Calculated properties

Task: estimate the r2SCAN result for monoclinic YSc$_5$S$_6$ [C2/m, no. 12].
Answer: bulk modulus 105 GPa

Task: estimate the r2SCAN result for monoclinic PdAuSe$_4$ [P2/m, no. 10].
Answer: bulk modulus 36 GPa

Q: What does r2SCAN give for Y5PdZn4 [P4/mmm]?
A: The bulk modulus is 70 GPa.

Task: estimate the r²SCAN+rVV10 result for triclinic BaRh$_2$F$_{12}$ [P-1, no. 2].
Answer: bulk modulus 29 GPa

Task: estimate the r2SCAN result for rhombohedral CuMn$_3$Cr$_8$Se$_{16}$ [R3m, no. 160].
Answer: bulk modulus 76 GPa

Q: What does r2SCAN give for orthorhombic La$_{12}$Si$_5$Bi [Immm, no. 71]?
A: The bulk modulus is 46 GPa.

Task: estimate the r²SCAN+rVV10 result for monoclinic Bi$_3$Te$_2$Se$_2$ [C2/m, no. 12].
Answer: bulk modulus 29 GPa

Task: estimate the r2SCAN result for TiTaWAl [P4mm].
Answer: bulk modulus 177 GPa

Task: estimate the r2SCAN result for monoclinic Pd$_3$Cu$_2$Ag$_2$ [C2/m, no. 12].
Answer: bulk modulus 150 GPa

Task: estimate the r2SCAN result for cubic CuNiCo$_4$Se$_8$ [F-43m, no. 216].
Answer: bulk modulus 105 GPa

Q: What does r2SCAN give for CuAl3 [Pnma]?
A: The bulk modulus is 103 GPa.

Q: What does r2SCAN give for tetragonal HfZnGa$_2$ [P4/mmm, no. 123]?
A: The bulk modulus is 116 GPa.

Task: estimate the r2SCAN result for tetragonal CaCo$_4$Sn$_2$Ge$_4$ [I-42m, no. 121].
Answer: bulk modulus 125 GPa

Q: What does r2SCAN give for tetragonal YMnNiGe$_2$ [I-4m2, no. 119]?
A: The bulk modulus is 111 GPa.

Task: estimate the r2SCAN result for rhombohedral Ni$_6$ZnAl$_8$ [R-3, no. 148].
Answer: bulk modulus 144 GPa

Q: What does r2SCAN give for rhombohedral Fe$_3$Al$_{13}$ [R3c, no. 161]?
A: The bulk modulus is 127 GPa.

Task: estimate the r²SCAN+rVV10 result for AuBa₂N [R3̄m, rhombohedral].
Answer: bulk modulus 43 GPa

Task: estimate the r²SCAN+rVV10 result for monoclinic Ba$_3$NiAu [C2/m, no. 12].
Answer: bulk modulus 15 GPa

Task: estimate the r2SCAN result for hexagonal Hf$_3$PtAl$_3$Si$_2$ [P-62m, no. 189].
Answer: bulk modulus 148 GPa

Q: What does r2SCAN give for monoclinic BaSrLaBiO$_6$ [Pc, no. 7]?
A: The bulk modulus is 108 GPa.

Task: estimate the r²SCAN+rVV10 result for monoclinic SbSe$_2$ [C2/m, no. 12].
Answer: bulk modulus 26 GPa

Task: estimate the r2SCAN result for V4Ru5Pd [P4/mmm].
Answer: bulk modulus 244 GPa

Task: estimate the r²SCAN+U result for rhombohedral MgNiO$_3$ [R-3, no. 148].
Answer: bulk modulus 187 GPa

Q: What does r²SCAN+rVV10 give for triclinic C$_5$H$_{16}$NO$_5$P [P-1, no. 2]?
A: The bulk modulus is 16 GPa.

Task: estimate the r2SCAN result for ScPdAgZn [F-43m].
Answer: bulk modulus 116 GPa

Task: estimate the r²SCAN+U result for monoclinic Cr$_2$(PO$_4$)(P$_2$O$_7$) [C2/c, no. 15].
Answer: bulk modulus 91 GPa

Task: estimate the r²SCAN+U result for triclinic Sr$_5$FeMo$_4$O$_{15}$ [P1, no. 1].
Answer: bulk modulus 169 GPa

Task: estimate the r2SCAN result for Ni6CuSn [P-6m2].
Answer: bulk modulus 187 GPa

Task: estimate the r²SCAN+rVV10 result for monoclinic C$_2$H$_6$BaN$_8$O$_4$ [C2/c, no. 15].
Answer: bulk modulus 38 GPa

Task: estimate the r2SCAN result for orthorhombic GaTaO$_4$ (gallium tantalate) [Cmmm, no. 65].
Answer: bulk modulus 219 GPa

Q: What does r²SCAN+U give for tetragonal Ni$_4$GeVO$_8$ [I-4m2, no. 119]?
A: The bulk modulus is 203 GPa.

Q: What does r2SCAN give for tetragonal LuAu$_4$ [I4/m, no. 87]?
A: The bulk modulus is 135 GPa.